{"formula": "ferroelectric lithium tantalate", "case": "silicon incorporated on the oxygen sublattice (Si_O)", "xc": "r²SCAN", "distance from the Si atom to its nearest neighbour, O (charge 0) [Å]": 1.75, "displacement of the Si atom from the lattice site (charge 0) [Å]": 0.80, "distance from the Si atom to its nearest neighbour, Li (charge -2) [Å]": 2.32, "displacement of the Si atom from the lattice site (charge -2) [Å]": 0.96}
{"formula": "alpha-quartz germanium oxide", "case": "silicon in an interstitial position (Si_i)", "xc": "r²SCAN", "remark": "this charge state isn't settled", "distance from the Si atom to its nearest neighbour, O (charge 0) [Å]": 1.61}
{"formula": "rhombohedral YOF", "sg": "R-3m", "case": "Si on F's site", "xc": "DD-RSH-CAM", "remark": "this charge state isn't settled", "distance from the Si atom to its nearest neighbour, O (charge +5) [Å]": 1.68, "displacement of the Si atom from the lattice site (charge +5) [Å]": 2.03, "distance from the Si atom to its nearest neighbour, O (charge +3) [Å]": 1.68, "displacement of the Si atom from the lattice site (charge +3) [Å]": 2.36, "distance from the Si atom to its nearest neighbour, O (charge 0) [Å]": 1.79, "displacement of the Si atom from the lattice site (charge 0) [Å]": 1.74}
{"formula": "alpha-gallia", "sg": "R-3c, no. 167", "case": "silicon incorporated on the oxygen sublattice (Si_O)", "xc": "HSE06", "remark": "this charge state isn't settled", "distance from the Si atom to its nearest neighbour, O (charge +6) [Å]": 1.78, "displacement of the Si atom from the lattice site (charge +6) [Å]": 2.05, "distance from the Si atom to its nearest neighbour, O (charge +4) [Å]": 1.75, "displacement of the Si atom from the lattice site (charge +4) [Å]": 2.16, "distance from the Si atom to its nearest neighbour, O (charge +2) [Å]": 1.70, "displacement of the Si atom from the lattice site (charge +2) [Å]": 1.25}